DFT results

Q: What does PET-MAD-S 1.6 (machine-learned potential) give for LaYPt$_4$Ge$_4$ (space group P4mm, #99) (remark: without LO-TO splitting)?
A: The highest-frequency Γ mode without LO–TO splitting is 241 cm^-1.